Formula; Symmetry; Functional; Result
Cu2YLaSi2; P-3m1, #164; r2SCAN meta-GGA; "modulus of rigidity 56.3 GPa; E-modulus 141 GPa; Poisson's ratio ν 0.25; density 5.69 g/cc; bulk modulus B 91.8 GPa; universal elastic anisotropy index 0.65"
In2PtBa; Cmcm, #63; r2SCAN meta-GGA; "reflectance at a wavelength of 450 nm 49 %; reflectance at a wavelength of 550 nm 51 %; reflectance at a wavelength of 633 nm 54 %; reflectance at a wavelength of 650 nm 55 %"
MnK2Cl4F2; C2/m, #12; r2SCAN+U; "n-type DOS effective mass 8.2 m_0; N_C (300 K) 5.9e+20 cm⁻³; energy separation to the next conduction band of the same spin 0.74 eV; hole mass 1.6 m_0; m_dh* 2.6 m_0; valence band effective density of states N_v at 300 K 1.1e+20 cm⁻³"
Al3Ir4Sc; P4/mmm, #123; r2SCAN meta-GGA; "elastic stiffness constant C11 385 GPa; elastic stiffness constant C12 124 GPa; elastic stiffness constant C13 186 GPa; elastic stiffness constant C33 306 GPa; elastic stiffness constant C44 130 GPa; elastic stiffness constant C66 114 GPa"
Sn2AgZr; P4/nmm, #129; r2SCAN meta-GGA; Fermi-level density of states g(E_F) in the presence of SOC 0.48 per eV per atom
YMg8Cu4; I4/mmm; r2SCAN meta-GGA; "⟨V_Bader⟩(Y) 19.9 Å³; ⟨V_Bader⟩(Mg) 9.0 Å³; ⟨V_Bader⟩(Cu) 36.2 Å³"
ZnSiF6 (zinc fluorosilicate); P-31c, #163; r2SCAN meta-GGA; "V_zz at the F nucleus 14.8 ×10²¹ V/m²; (V_xx − V_yy)/V_zz at the F site 0.21"
Sr8ON4; F-43m, #216; r2SCAN+rVV10; "⟨V_Bader⟩(Sr) 23.5 Å³; ⟨V_Bader⟩(O) 26.0 Å³; ⟨V_Bader⟩(N) 22.9 Å³"
In9Pt2Ba3; Immm, #71; r2SCAN meta-GGA; "⟨V_Bader⟩(Ba) 27.9 Å³; ⟨V_Bader⟩(Pt) 28.7 Å³; ⟨V_Bader⟩(In) 27.2 Å³"
TaV3Ga2C2; P3m1; r2SCAN meta-GGA; spin contribution to the total magnetic moment with SOC 0.40 μB per formula unit
AlIrY; Pbcm, #57; r2SCAN meta-GGA; volume 20 Å³ per atom
Rb4PaO5; I4; r2SCAN meta-GGA; magnetization M 0.1 Bohr magnetons per atom